Computed values

The V(Ti)[0] defect in TiWCoPt (space group #47) (calculated in a cell of 32 atoms) was studied in PBEsol, where its density of states within about 0.4 eV of the Fermi level equals 0.944 states/eV per atom.
An atomically thin sheet of InGeS₃ was studied in HISS, where its electron affinity equals 4.07 eV.
Within PBEsol, Hf2CoSn (space group P21/m) is found to have a density of states within about 0.4 eV of the Fermi level of 0.788 states/eV per atom.
Within rVV10, the S(As)[0] defect in AsS (space group #12) (calculated in a cell of 36 atoms) is found to have a mean outward shift of the defect site's first shell of neighbours of 0.254 Å and a largest shift of a host atom of 0.434 Å.